| Compound | Case | Functional | Remark | log₁₀ of the uptake-rate ratio of TiN(100) to Si₃N₄ at 150 °C | log₁₀ of the uptake-rate ratio of TiN(100) to Si₃N₄ at 250 °C | log₁₀ of the uptake-rate ratio of TiN(100) to Si₃N₄ at 350 °C |
|---|---|---|---|---|---|---|
| clean (100) face of TiN versus amorphous Si₃N₄ carrying 4.3 NH₂ and 4.3 NH groups per square nanometer | initial uptake of bis(ethylcyclopentadienyl)ruthenium after the inhibitor aniline (100 Pa; a layer with a one-molecule gap in each cell wherever it stays), precursor at 10 Pa | transition-state theory on rev-vdW-DF2//r²SCAN+rVV10 (no better than guessing on published processes) | this method missed its lab check on sticking probabilities; first steps on ideal surfaces, not a film's selectivity; one patch of a glass that a learned potential made; the slab has a lower form; this approach missed its lab check on selectivity; uptake on Si3N4 is rough; uptake on TiN(100) may be too low | -33.3 | -26.9 | -22.4 |